DFT results

Within DFT-r2SCAN, orthorhombic Y<sub>5</sub>TaRu<sub>6</sub> (Immm) is found to have a spectral position of the reflectivity minimum of 450 nm and a minimum reflectance of the dip of 39 %. Ca12Cu6Al (Im-3) was studied in DFT-r2SCAN, where its interband ε<sub>2</sub> at 0.5 eV equals 110, its interband ε<sub>2</sub> at 0.75 eV equals 61, its interband ε<sub>2</sub> at 1 eV equals 27, its interband ε<sub>2</sub> at 1.25 eV equals 15, its interband ε<sub>2</sub> at 1.5 eV equals 14 and its interband ε<sub>2</sub> at 2 eV equals 11.